- Zn$_2$SiTe$_4$ [No. 82]: r²SCAN+rVV10 volumetric mass density 5.46 g/cm^3, signed distance to the hull of all other phases (positive above) 14 meV atom⁻¹, cohesive energy 2.93 eV atom⁻¹
- BaSn2Br6 [P-31m]: r²SCAN volumetric mass density 4.06 g/cm^3, signed distance to the hull of all other phases (positive above) 55 meV atom⁻¹, cohesive energy 3.19 eV atom⁻¹
- Y$_2$V$_2$O$_7$ [No. 2]: r²SCAN+U volumetric mass density 4.07 g/cm^3, signed distance to the hull of all other phases (positive above) 79 meV atom⁻¹
- Ba10Gd3Y2Cu15O35 [Pmmm]: r²SCAN volumetric mass density 6.79 g/cm^3, signed distance to the hull of all other phases (positive above) 8 meV atom⁻¹, cohesive energy 5.10 eV atom⁻¹, DOS at the Fermi level 0.18 per eV per atom
- Y$_2$TeSe [No. 160]: r²SCAN volumetric mass density 6.00 g/cm^3, signed distance to the hull of all other phases (positive above) 15 meV atom⁻¹, cohesive energy 5.07 eV atom⁻¹, DOS at the Fermi level 0.10 per eV per atom
- La$_5$AgS$_8$ [No. 82]: r²SCAN volumetric mass density 5.28 g/cm^3, signed distance to the hull of all other phases (positive above) 28 meV atom⁻¹, cohesive energy 5.54 eV atom⁻¹
- RbSbF6 [R-3]: r²SCAN volumetric mass density 4.14 g/cm^3, signed distance to the hull of all other phases (positive above) -272 meV atom⁻¹, cohesive energy 3.86 eV atom⁻¹
- AgGaTe2 [I-42d]: r²SCAN+rVV10 volumetric mass density 5.96 g/cm^3, cohesive energy 3.10 eV atom⁻¹ [lab value: density 6.05 g/cm³ (chalcopyrite, X-ray), cohesive energy 2.81 eV per atom (heat of atomization)]
- Hg2ZnS3 [Cmc21]: r²SCAN volumetric mass density 6.59 g/cm^3, signed distance to the hull of all other phases (positive above) 27 meV atom⁻¹, cohesive energy 2.34 eV atom⁻¹
- Rb3ScCl6 [Fm-3m]: r²SCAN volumetric mass density 2.52 g/cm^3, signed distance to the hull of all other phases (positive above) 63 meV atom⁻¹, cohesive energy 3.74 eV atom⁻¹
- BiAlS2 [P2/c]: r²SCAN volumetric mass density 5.65 g/cm^3, signed distance to the hull of all other phases (positive above) 30 meV atom⁻¹, cohesive energy 3.82 eV atom⁻¹, DOS at the Fermi level 0.11 per eV per atom
- Mg$_2$SiO$_4$ [No. 164]: r²SCAN volumetric mass density 3.20 g/cm^3, signed distance to the hull of all other phases (positive above) 66 meV atom⁻¹, cohesive energy 5.79 eV atom⁻¹ [lab value: Mg2SiO4 (phase not stated): density 3.21 g/cm³ (orthorhombic)]